DFT results

At the r2SCAN, with a whole hole level, CoCuSe$_2$ (P$\bar{4}$2m, #111) (element: Cu, hole: whole) (remark: may be 1 to 2 eV off in a magnet with no gap) shows a first inflection of the Cu K edge with a whole hole of 8991.9 eV, a first peak of the Cu K edge with a whole hole of 8999.1 eV and a tallest peak of the Cu K edge with a whole hole of 8999.1 eV.